Simulation summary

brannerite-type ZnV2O6, [001] axis strained by +2%, remaining dimensions unchanged
functional: DFT (PBEsol)
hole effective mass (harmonic mean over directions): 1.274 mₑ